With TASK, we obtain for tungsten substituting for zirconium in zircon-type ZrSiO₄ (substituted fraction x = 1/8) a total magnetization of the cell of 1.996 Bohr magnetons and a largest atomic spin magnetic moment of 1.715 Bohr magnetons.

With r2SCAN, we obtain for C substituting for O in Ba2BiTaO6 [R-3] (1 in 18) a total magnetization of the cell of 2 Bohr magnetons and a largest atomic spin magnetic moment of 1.298 Bohr magnetons.

Calculations on a neutral Mn vacancy in Sr2MnZnO2S2 [Cm] (32-atom cell) with r2SCAN+rVV10 yield a total magnetization of the cell of 5 Bohr magnetons and a largest atomic spin magnetic moment of 3.546 Bohr magnetons.

Calculations on a neutral vacancy on the magnesium sublattice (site 1 of 4) in Mg₄Sn₃Ge₃O₁₆ [P3m1] (26-atom supercell) with PBEsol+SOC yield a total magnetization of the cell of 2 Bohr magnetons, a largest atomic spin magnetic moment of 0.372 Bohr magnetons and a maximum absolute local orbital moment of 0.001 Bohr magnetons.